Calculated properties

[LAK with a full core hole on r2SCAN geometries] amorphous-phase InGaZnO4, O atom (neighbours Ga at 1.87 Å (which has 4 O), In at 2.07 Å (5 O), In at 2.13 Å (4 O); 3.26 Å from the defect) at an O vacancy (charge 0; the missing O was bonded to 2 In and 1 Ga; nearest metals In at 1.9 Å, In at 1.9 Å, Ga at 3.0 Å, In at 3.1 Å and Ga at 3.5 Å) (remark: such values missed their lab check; a learned potential made the glass): change in oxygen K-edge X-ray absorption onset energy from that of the same atom without the defect = -0.86 eV, O K-edge XAS centroid shift vs. the same atom in the defect-free structure = 0.24 eV
[r2SCAN with a full core hole] a-InGaZnO (In:Ga:Zn = 3:1:2), O atom (neighbours Zn at 1.89 Å (which has 4 O), In at 2.06 Å (5 O), In at 2.14 Å (5 O), In at 2.52 Å (6 O); 3.4 Å from the defect) at an O vacancy (charge 0; the missing O was bonded to 2 In, 1 Ga and 1 Zn; nearest metals In at 1.5 Å, In at 1.7 Å, Ga at 2.3 Å, Zn at 2.9 Å and Ga at 3.4 Å) (remark: such values missed their lab check; a learned potential made the glass; includes a lasting rearrangement of the glass): change in oxygen K-edge X-ray absorption onset energy from that of the same atom without the defect = -0.10 eV, O K-edge XAS centroid shift vs. the same atom in the defect-free structure = 0.33 eV
[r2SCAN with a full core hole] amorphous Ga2O3, O atom (neighbours Ga at 1.83 Å (which has 4 O), Ga at 1.93 Å (4 O), Ga at 2.02 Å (5 O); 2.38 Å from the defect) at an O vacancy (charge 0; the missing O was bonded to 4 Ga; nearest metals Ga at 1.4 Å, Ga at 2.0 Å, Ga at 2.1 Å, Ga at 2.2 Å and Ga at 3.4 Å) (remark: such values missed their lab check; a learned potential made the glass): change in oxygen K-edge X-ray absorption onset energy from that of the same atom without the defect = -0.09 eV, O K-edge XAS centroid shift vs. the same atom in the defect-free structure = -0.22 eV
[r2SCAN with a full core hole] amorphous In-Zn-O with In:Zn = 1:1, O atom (neighbours In at 1.97 Å (which has 5 O), In at 2.08 Å (6 O), In at 2.12 Å (6 O); 3.8 Å from the defect) at an O vacancy (charge +2; the missing O was bonded to 3 In and 1 Zn; nearest metals In at 2.1 Å, Zn at 2.5 Å, In at 2.6 Å, In at 2.6 Å and In at 3.5 Å) (remark: such values missed their lab check; a learned potential made the glass; includes a lasting rearrangement of the glass): change in oxygen K-edge X-ray absorption onset energy from that of the same atom without the defect = -0.31 eV, O K-edge XAS centroid shift vs. the same atom in the defect-free structure = 0.40 eV
[r2SCAN with a full core hole] amorphous In-Ga-Zn oxide (In:Ga:Zn = 5:1:3), O atom (neighbours Zn at 2.01 Å (which has 4 O), In at 2.13 Å (5 O), In at 2.15 Å (5 O), Zn at 2.16 Å (4 O); 2.31 Å from the defect) at an O vacancy (charge +2; the missing O was bonded to 2 In, 1 Ga and 1 Zn; nearest metals In at 2.3 Å, In at 2.3 Å, Zn at 2.5 Å, Ga at 2.9 Å and In at 3.3 Å) (remark: such values missed their lab check; a learned potential made the glass; the structure isn't a minimum in HSE06; includes a lasting rearrangement of the glass): change in oxygen K-edge X-ray absorption onset energy from that of the same atom without the defect = -0.90 eV, O K-edge XAS centroid shift vs. the same atom in the defect-free structure = 0.34 eV
[r2SCAN with half a core hole] a-InGaZnO (In:Ga:Zn = 1:3:2), O atom (neighbours Ga at 1.81 Å (which has 4 O), In at 2.11 Å (5 O), In at 2.34 Å (5 O); 2.06 Å from the defect) at an O vacancy (charge +2; the missing O was bonded to 1 In, 1 Ga and 1 Zn; nearest metals Zn at 1.7 Å, Ga at 2.0 Å, In at 2.3 Å, Ga at 2.6 Å and Ga at 2.8 Å) (remark: such values missed their lab check; a learned potential made the glass): change in oxygen K-edge X-ray absorption onset energy from that of the same atom without the defect = 0.01 eV, O K-edge XAS centroid shift vs. the same atom in the defect-free structure = -0.23 eV
[r2SCAN with half a core hole] amorphous-phase In2O3, O atom (of a hydroxyl; neighbours In at 2.23 Å (which has 6 O), In at 2.32 Å (6 O), In at 2.33 Å (6 O); H at 0.970 Å; 0.97 Å from the defect) at interstitial H (charge +1; as a hydroxyl; nearest metals In at 2.5 Å, In at 2.6 Å, In at 2.7 Å, In at 2.8 Å and In at 3.0 Å) (remark: such values missed their lab check; a learned potential made the glass): change in oxygen K-edge X-ray absorption onset energy from that of the same atom without the defect = 2.33 eV, O K-edge XAS centroid shift vs. the same atom in the defect-free structure = 1.31 eV
[LAK with a full core hole on r2SCAN geometries] amorphous In-Ga-Zn oxide (In:Ga:Zn = 1:1:4), O atom (of a hydroxyl; neighbours Zn at 1.99 Å (which has 4 O), Zn at 2.04 Å (5 O), Zn at 2.14 Å (5 O); H at 0.984 Å; 0.98 Å from the defect) at interstitial H (charge +1; as a hydroxyl; nearest metals Zn at 2.3 Å, Zn at 2.4 Å, Zn at 2.4 Å, Zn at 2.6 Å and Zn at 2.7 Å) (remark: such values missed their lab check; a learned potential made the glass; includes a lasting rearrangement of the glass): change in oxygen K-edge X-ray absorption onset energy from that of the same atom without the defect = 1.99 eV, O K-edge XAS centroid shift vs. the same atom in the defect-free structure = 0.46 eV
[LAK with a full core hole on r2SCAN geometries] a-InGaZnO (In:Ga:Zn = 2:1:2), O atom (neighbours Ga at 1.83 Å (which has 4 O), Ga at 1.86 Å (3 O), Zn at 1.93 Å (4 O); 2.71 Å from the defect) at an O vacancy (charge 0; the missing O was bonded to 3 In and 1 Ga; nearest metals Ga at 1.8 Å, In at 2.0 Å, In at 2.4 Å, In at 2.5 Å and Ga at 3.5 Å) (remark: such values missed their lab check; a learned potential made the glass): change in oxygen K-edge X-ray absorption onset energy from that of the same atom without the defect = -0.27 eV, O K-edge XAS centroid shift vs. the same atom in the defect-free structure = -0.09 eV
[LAK with a full core hole on r2SCAN geometries] amorphous In-Ga-O with In:Ga = 3:1, O atom (neighbours In at 2.15 Å (which has 5 O), In at 2.16 Å (5 O), In at 2.30 Å (6 O), In at 2.33 Å (6 O); 1.95 Å from the defect) at an O vacancy (charge +2; the missing O was bonded to 4 In; nearest metals In at 2.0 Å, In at 2.2 Å, In at 2.3 Å, In at 3.0 Å and Ga at 3.2 Å) (remark: such values missed their lab check; a learned potential made the glass): change in oxygen K-edge X-ray absorption onset energy from that of the same atom without the defect = -0.31 eV, O K-edge XAS centroid shift vs. the same atom in the defect-free structure = -0.19 eV
[r2SCAN with a full core hole] a-InGaZnO (In:Ga:Zn = 4:2:3), O atom (neighbours Zn at 2.00 Å (which has 4 O), In at 2.09 Å (5 O), In at 2.20 Å (5 O), In at 2.45 Å (6 O); 2.23 Å from the defect) at an O vacancy (charge +2; the missing O was bonded to 2 In, 1 Ga and 1 Zn; nearest metals Zn at 2.0 Å, In at 2.3 Å, In at 2.4 Å, Ga at 2.5 Å and Ga at 2.7 Å) (remark: such values missed their lab check; a learned potential made the glass): change in oxygen K-edge X-ray absorption onset energy from that of the same atom without the defect = 0.05 eV, O K-edge XAS centroid shift vs. the same atom in the defect-free structure = -0.16 eV
[r2SCAN with a full core hole] a-InGaZnO (In:Ga:Zn = 1:3:6), O atom (neighbours Ga at 1.76 Å (which has 3 O), In at 2.08 Å (5 O), Zn at 2.11 Å (4 O); 3.23 Å from the defect) at an O vacancy (charge +2; the missing O was bonded to 2 Ga and 2 Zn; nearest metals Zn at 2.4 Å, Ga at 2.4 Å, Zn at 2.5 Å, Ga at 3.0 Å and Zn at 3.1 Å) (remark: such values missed their lab check; a learned potential made the glass): change in oxygen K-edge X-ray absorption onset energy from that of the same atom without the defect = -0.41 eV, O K-edge XAS centroid shift vs. the same atom in the defect-free structure = -0.05 eV
[LAK with a full core hole on r2SCAN geometries] a-InGaZnO (In:Ga:Zn = 10:1:1), O atom (neighbours In at 2.11 Å (which has 5 O), In at 2.23 Å (4 O), In at 2.25 Å (5 O), In at 2.34 Å (5 O); 2.09 Å from the defect) at an O vacancy (charge +2; the missing O was bonded to 4 In; nearest metals In at 2.1 Å, In at 2.3 Å, In at 2.7 Å, In at 2.9 Å and In at 3.2 Å) (remark: such values missed their lab check; a learned potential made the glass): change in oxygen K-edge X-ray absorption onset energy from that of the same atom without the defect = 0.16 eV, O K-edge XAS centroid shift vs. the same atom in the defect-free structure = 0.01 eV
[LAK with a full core hole on r2SCAN geometries] amorphous In-Zn-O with In:Zn = 1:3, O atom (neighbours Zn at 1.98 Å (which has 4 O), In at 2.06 Å (5 O), Zn at 2.07 Å (4 O), In at 2.17 Å (5 O); 3.47 Å from the defect) at an O vacancy (charge +2; the missing O was bonded to 1 In and 3 Zn; nearest metals Zn at 1.7 Å, In at 2.0 Å, Zn at 2.6 Å, Zn at 3.1 Å and Zn at 3.2 Å) (remark: such values missed their lab check; a learned potential made the glass): change in oxygen K-edge X-ray absorption onset energy from that of the same atom without the defect = -0.28 eV, O K-edge XAS centroid shift vs. the same atom in the defect-free structure = 0.29 eV
[r2SCAN with a full core hole] a-InGaZnO (In:Ga:Zn = 3:1:1), O atom (neighbours In at 2.08 Å (which has 6 O), In at 2.17 Å (5 O), In at 2.18 Å (4 O); 2.82 Å from the defect) at an O vacancy (charge 0; the missing O was bonded to 3 In; nearest metals In at 1.9 Å, In at 1.9 Å, In at 2.0 Å, Ga at 3.5 Å and In at 3.8 Å) (remark: such values missed their lab check; a learned potential made the glass): change in oxygen K-edge X-ray absorption onset energy from that of the same atom without the defect = -0.60 eV, O K-edge XAS centroid shift vs. the same atom in the defect-free structure = -0.06 eV
[r2SCAN with a full core hole] a-InGaZnO (In:Ga:Zn = 4:1:1), O atom (neighbours In at 2.03 Å (which has 5 O), In at 2.09 Å (5 O), In at 2.19 Å (6 O); 2.68 Å from the defect) at an O vacancy (charge +2; the missing O was bonded to 3 In and 1 Ga; nearest metals Ga at 2.1 Å, In at 2.5 Å, In at 2.5 Å, In at 2.6 Å and Zn at 2.8 Å) (remark: such values missed their lab check; a learned potential made the glass): change in oxygen K-edge X-ray absorption onset energy from that of the same atom without the defect = -0.53 eV, O K-edge XAS centroid shift vs. the same atom in the defect-free structure = -0.16 eV